{"formula": "Cl6 Cr1 Cs1 Na1", "sg": "P312, trigonal", "case": "fixed CsNaMoCl6 cell", "xc": "DFT-HSE06", "remark": "doubtful: the run may have ended in a false, metastable or unconverged electronic or spin state", "computed band gap [eV]": 0.00}
{"formula": "Be6 O1 S5", "sg": "P31m, trigonal", "case": "+1.6% equibiaxial strain in (0001)", "xc": "DFT-PBEsol", "lowest optical phonon at the zone centre (negative if imaginary) [cm⁻¹]": 171.2, "mean electronic relative permittivity": 5.303, "long-wavelength refractive index (mean over directions)": 2.303, "birefringence (extraordinary less ordinary index)": 0.021}